Task: estimate the DFT-PBEsol result for HfIr2Ga (Fmmm).
Answer: average DOS within approximately ±0.4 eV of the Fermi level 0.236 states/eV per atom, polycrystalline shear modulus in the Voigt-Reuss-Hill approximation 95.58 GPa, E_VRH 253.0 GPa, isotropic Poisson ratio (VRH) 0.324, speed of sound (longitudinal, polycrystalline) 4.633 km s⁻¹ and isotropic aggregate V_S 2.366 km s⁻¹

Task: estimate the DFT-r2SCAN result for the point defect As_Ge (site 2 of 2) in ordered La₄Si₀.₅Ge₂.₅ (I4̄, #82) (1 out of 10).
Answer: average DOS within approximately ±0.4 eV of the Fermi level 0.572 states/eV per atom